At the r²SCAN+rVV10 level, clean monoclinic HfO$_{2}$($\bar{1}$11) substrate after NbCl$_{5}$ adsorption (coverage 0.76 per nm², intact) (remark: not checked against measurements; at best metastable, as a reacted form is lower in r2SCAN+rVV10) shows an energy of adsorption, negative when adsorption is favorable of -3.42 eV.

At the PBEsol level, the band of the O-H stretch of weakly hydrogen-bonded OH bonded to Hf and Si (one mode per cell) at the reacting site after the step Hf-O-H* + TiCl4 → Hf-O-TiCl3* + HCl (earlier: HfCl4 binds at O-H and loses Cl as HCl, then H2O replaces the grafted group's Cl with OH, releasing HCl (three times)) on α-cristobalite SiO$_{2}$(101) slab bearing 4.9 single silanols (≡Si-OH) per square nanometer of surface (1.6 nm² cell) (remark: not checked against measurements; the product may have lower forms) shows an out-of-plane IR intensity per cell of 35 km/mol.

At the HSE06-D3(BJ)//r²SCAN+rVV10 level, the reaction H* + H* → H2(g) (recombinative desorption) at two top atoms that face each other across a trough (Ga-H and P-H) on otherwise pristine GaP(110) surface (1.25 nm² cell) (remark: not checked against measurements) shows a ΔE$_{rxn}$ (to separated products) of 0.14 eV.

According to LAK on r²SCAN geometries, an O atom (bonded to 1 In, 1 Ga and 1 Zn; 2.87 Å from the defect) at interstitial H (charge -1; as H on metal; nearest metals Zn at 1.7 Å, In at 1.8 Å, In at 2.6 Å, In at 3.3 Å and Ga at 3.7 Å) in amorphous multicomponent oxide with In, Ga and Zn cations in a mole ratio of 3:2:1 (remark: such values missed their lab check; a learned potential made the glass; usually not the lowest form at this charge) has a ¹⁷O quadrupolar coupling constant C_Q of 4.73 MHz.

At the DD-r²SCAN level, Pd on Si's site next to interstitial H in diamond cubic Si [Fd-3m] (in its lowest form at each charge) shows a relaxation volume for q = +1, E$_{F}$ at the VBM of 1.1 Å³, a V$_{rel}$ (q = +1, E$_{F}$ = CBM) of -1.6 Å³, a minimum dE_f/dε over defect orientations for biaxial tensile strain in the (001) plane, q = +1, E$_{F}$ at the VBM of -102 meV/%, a biaxial strain coefficient of the defect formation energy ((001) plane, tensile positive), highest value over all orientations, charge state +1, Fermi energy at the valence-band edge of 38 meV/%, a lowest slope of formation energy vs. tensile strain among defect orientations, uniaxial stress along [110], charge +1, Fermi level at the valence band maximum of -135 meV/% and a max. dE_f/dε over orientations (uniaxial stress ∥ [110], tensile ε > 0, q = +1, E$_{F}$ = E$_{VBM}$) of 40 meV/%.

At the HSE06 level, a V_O–Cl pair near the orthorhombic Hf$_{0.5}$Zr$_{0.5}$O$_{2}$(100)/amorphous Al$_{2}$O$_{3}$ heterointerface (0.0 Å into the amorphous Al2O3 from interface 1) (remark: one site in one model; a metastable level; this method missed its lab check) shows an ε(+1/0) above the valence band of orthorhombic-phase Hf$_{0.5}$Zr$_{0.5}$O$_{2}$ of 5.22 eV and an ε(0/-1) above the valence band of orthorhombic-phase Hf$_{0.5}$Zr$_{0.5}$O$_{2}$ of 5.11 eV.

According to RPBE//rev-vdW-DF2, RuF₅* + H* → RuF₄* + HF* on Al-terminated RuAl(100) with a H precoverage of 14.9 per nm² (surface cell area 1.07 nm²) (remark: the layer rearranges into a higher form than its reference, and a lower one may exist; only an estimate, as no saddle converged) has a transition-state energy relative to the separately adsorbed reactants of 2.64 eV.

At the r2SCAN level, interstitial Br in Ni2Si [Pnma] (Br takes a site of Si and pushes that atom out, under 1 bar of Br2, if no compound forms) (remark: not checked against measurements; the whole cell distorts with the interstitial, so it may depend much on the cell's size; the small cell strains the interstitial, raising its energy) shows a log₁₀ solubility of Br (Br/host atomic ratio) at 100 °C of -107.3, a log₁₀ solubility of Br (Br/host atomic ratio) at 400 °C of -61.5 and a log₁₀ solubility of Br (Br/host atomic ratio) at 800 °C of -40.2.

At the transition-state theory on r²SCAN+rVV10 with PBEsol's prefactor level, an isolated Ni adatom at the A-type step (square microfacet) of Pt(111) (remark: this method missed its lab check on barriers; the slab's magnetism may be an artefact) shows a step-edge diffusion hop rate per path along the lower side of the step at 25 °C of 29 s⁻¹, a step-edge diffusion hop rate per path along the lower side of the step at 100 °C of 5600 s⁻¹, a step-edge diffusion hop rate per path along the lower side of the step at 250 °C of 2.3e+06 s⁻¹ and a step-edge diffusion hop rate per path along the lower side of the step at 400 °C of 6.4e+07 s⁻¹.

At the HSE06 level, polar o-HfO$_{2}$ co-doped on the cation sublattice with Mg (6.25%) and Mo (6.25%) (stress-free, one quasi-random Hf28Mg2Mo2O64 cell, single domain, axis 1 the long one and 3 along the polarization as counted from fluorite) (remark: not checked against measurements) shows a piezoelectric coefficient d$_{33}$ of -2.4 pm/V, a piezoelectric coefficient d$_{31}$ of -11.6 pm/V, a piezoelectric coefficient d$_{32}$ of -1.4 pm/V, a piezoelectric coefficient d$_{15}$ of -7.7 pm/V, a piezoelectric coefficient d$_{24}$ of 6.0 pm/V and an effective piezoelectric coefficient d33,f of a clamped film along c of -4.64 pm/V.

According to PBEsol, ruthenium substituted on a Ti site at the CSL interface between C54-type TiSi$_{2}$(001) and bcc Ta(110) (one solute atom per 1.18 nm², matched at 6:15 surface cells, rotated by 10.7°, Ta strained by 1.6% and 0.2%, with a the shortest axis and c the longest) (remark: the same calculation in r2SCAN missed its lab check; an idealized interface, with no sites tried inside the Ta; the conductor would break within itself first) has a change in Griffith work of interfacial separation per solute atom (Rice-Wang, negative if embrittling), solute on the TiSi$_{2}$ fracture surface of 0.15 eV.

According to TASK on r²SCAN geometries, InAlP2 (P-4m2) with Be on 6.25% of the In sites (6.8×10²⁰ cm⁻³) (ordered alloy, periodic array of neutral dopants, at the undoped r2SCAN lattice, no spin-orbit coupling) (remark: not checked against measurements) has an energy difference between the valence band edge and the Fermi level (E$_{v}$ − E$_{F}$) of 0.204 eV and a height of the conduction-band minimum (CBM) above the Fermi energy of 2.791 eV.

According to r2SCAN, an O atom (bonded to 2 In and 2 Ga; 2.96 Å from the defect) at interstitial H (charge -1; as a hydroxyl; nearest metals Ga at 2.4 Å, Ga at 2.5 Å, In at 3.1 Å, Ga at 3.3 Å and Ga at 3.3 Å) in amorphous In-Ga-Zn oxide (In:Ga:Zn = 1:2:1) (remark: such values missed their lab check; a learned potential made the glass; metals trap two of the electrons, and in HSE06 such forms are almost never as stable as charge +1; includes a lasting rearrangement of the glass; the sign means little, as η is near 1) has a ¹⁷O quadrupolar coupling constant C_Q of -3.54 MHz and an EFG asymmetry parameter η of 0.90.

According to ωB97X-D3(BJ), gaseous Se(OiPr)2 (name: diisopropoxoselenium) has a selenium–oxygen distance (centre to ligand) of 1.771 Å and an angle O-Se-O of 103 °.

According to RPBE on rescaled rev-vdW-DF2 geometries, the Pd_Sc defect in the topmost plane of the Sc-terminated (010) surface of ScSi (axes c < a < b) (remark: the same calculation in rev-vdW-DF2 missed its lab check on pure metals) has a substitution energy of Pd for Sc relative to bulk Pd and bulk Sc of 0.66 eV and an energy change on moving the impurity to this site from an equivalent site 4.8 Å below the surface of -0.70 eV.

According to r²SCAN+rVV10 on rev-vdW-DF2 geometries, an ordered monolayer of the sulfonic acid C10H5F17O3S (R-SO3H → RSO3* + H*, R = 1H,1H,2H,2H-perfluorodecyl, H* on a surface anion) on adsorbate-free monoclinic ZrO$_{2}$($\bar{1}$11) surface (2.25 molecules per nm², 1 per cell) (remark: this kind of calculation missed its lab check; such changes were mostly too negative) has a work function shift ΔΦ on coating (vacuum-level step, excluding band bending) of -0.05 eV.